Simulation summary

According to DFT (PBEsol), Co₂Cu₃Al₃ (space group P6̄m2) (in the Rh₂Cu₃Al₃ lattice) has a computed E_gap of 0.00 eV.

According to DFT (PBE), selenium (space group P3₁21) (remark: doubtful: it includes the strain energy of another functional's geometry) has an energy difference ΔE with respect to the P3221 phase of -0.05 meV atom⁻¹.

At the DFT (PBEsol) level, LiAu₇O₄ (space group C2/m) shows a heat of formation of -0.16 eV/atom.

According to PW91, HfV3Si4 (space group Pmm2) has a D(E) averaged from about 0.2 eV below to about 0.2 eV above EF of 0.619 states/eV per atom.

At the DFT-LDA level, Li2ZrF6 (space group P-31m) (remark: doubtful) shows a harmonic mean of the directional hole effective masses of 2.101 m_0.

At the MACE-MPA-0 (machine-learned potential) level, In₂SbAs (space group P4̄m2) (+1.5% axial strain in the [001] direction) (remark: without LO-TO splitting) shows an ω_max(Γ) of 197 cm-1.

At the rVV10 level, PbSi3C3Sn (space group P3m1) shows a D(E) averaged from about 0.2 eV below to about 0.2 eV above EF of 0.217 states/eV per atom.

At the DFT (PBEsol) level, Co₂Cu (space group P3̄m1) (biaxially strained by -2% in the (0001) plane) (remark: doubtful) shows an E_strain of 13.42 meV atom⁻¹.

According to rVV10, YScTa₂O₈ (space group P2) (uniaxial strain ∥ [010]: +2%, transverse dimensions constant) has a computed minimum direct band gap of 4.186 eV.

According to vdW-DF-C09, SrZrO₂ (space group R3m) has a computed minimum direct band gap of 0.700 eV.

According to HSE06@PBE, strontiofluorite (strontium fluoride) (biaxially strained by +1% in the (110) plane) has a computed minimum direct band gap of 9.099 eV.

At the DFT (PBE) level, V₂RhPd₂Sn (space group P3̄m1) shows a unit-cell parameter a of 4.450 Å and a c-axis lattice parameter of 11.07 Å.